compound	system	functional	remark	core-level Ga 2p binding-energy shift (relative to its element's mean in the defect-free film) [eV]
amorphous InGaZnO4	Ga atom (with a share of the trapped electrons; neighbours O at 1.85, 1.88 and 1.89 Å; nearest metal Zn at 2.48 Å; 1.71 Å from the defect) at an O vacancy (charge 0; the missing O was bonded to 1 Ga and 2 Zn; nearest metals Zn at 1.6 Å, Ga at 1.7 Å, Zn at 1.8 Å, Zn at 2.7 Å and Zn at 3.3 Å)	HSE06 ΔSCF on r2SCAN geometries	not checked against measurements; a learned potential made the glass	-0.44